First-principles data

Calculations on NaHf4Al3C5Sb2 [P63/mmc] with DFT-r2SCAN yield a formation energy from the elements of -0.6 eV/atom. Calculations on MgHgTe2 [P-4m2] with the Wannier-Mott model (on r²SCAN's masses and permittivity) (remark: by the Wannier-Mott model) yield a computed excitonic binding energy entering the optical bandgap of 0.02 eV. With DFT-r2SCAN, we obtain for the (001) surface of BaLa2In2O7 [P42/mnm] a surface energy σ of 1.0 J m-2. With DFT-HSE06, we obtain for Tb<sub>2</sub>Hf<sub>2</sub>O<sub>7</sub> [#40] (remark: 4f moments left out) a net spin moment of 0.0 Bohr magnetons per atom. With r²SCAN+rVV10, we obtain for HfW<sub>3</sub>Cl<sub>10</sub> [#58] a ρ of 3.81 g/cm^3, an energy above the lowest-energy combination of other phases of 29 meV per atom and a cohesive energy per atom of 4.55 eV/atom. With r²SCAN+D4, we obtain for Bi<sub>2</sub>S<sub>3</sub> [#166] a formation energy from the elements of -0.4 eV/atom. In experiments on Bi2S3 (Pnma), the formation enthalpy is -143 kJ/mol (298 K). Calculations on a (0001)-oriented surface of Sb<sub>2</sub>(PO<sub>4</sub>)<sub>2</sub>(P<sub>2</sub>O<sub>7</sub>) [#147] with r²SCAN+rVV10 yield a semilocal ionization energy of 10.31 eV and an electron affinity (semilocal DFT) of 7.86 eV. Calculations on Mn<sub>2</sub>GaCrS<sub>4</sub> [#11] with DFT-r2SCAN yield a cell volume per atom of 21 Å³/atom. With r²SCAN+rVV10, we obtain for BaMn<sub>2</sub>Bi<sub>2</sub> [#139] (elements: metals) (remark: another defect is cheaper) a lowest E<sub>f</sub> (antisite pair) of 3.79 eV. Calculations on Li<sub>3</sub>Mn<sub>2</sub>N<sub>2</sub> [#51] with DFT-r2SCAN yield a largest site-resolved magnetic moment of 3.17 Bohr magnetons, a magnetisation μ<sub>0M</sub> of 0.00 T, an absolute spin polarisation at the Fermi level of 0.00 % and a ferromagnetic stabilization energy relative to the lowest competing magnetic order of -245 meV per magnetic atom. With DFT-r2SCAN, we obtain for Hf<sub>2</sub>TaSi<sub>2</sub> [#127] an average formation energy E<sub>f</sub> for a vacancy set of 3.24 eV. Calculations on Mn<sub>8</sub>PdSi<sub>15</sub>O<sub>40</sub> [#2] with r²SCAN+U yield a computed bandgap energy of 1.6 eV.